Simulation summary

[PBE electron-phonon scattering with PBE bands corrected to HSE06, in an energy-diffusion equation] 22 µm of 3C-GaN, doped to 2e15 cm⁻³: electrons' drift velocity at breakdown = 1.19 10⁷ cm/s